First-principles data

[hybrid DFT (HSE06)] alpha-Al2O3 (R-3c), Ge on Al's site next to Hf on Al's site, in its lowest form at each charge (remark: not checked against measurements): (1−/2−) CTL above the VBM = 6.87 eV, pressure dependence of the (-1/-2) level above EV, d(ET − EV)/dP = 32 meV/GPa, pressure coefficient of EC − ε(-1/-2) = 19 meV/GPa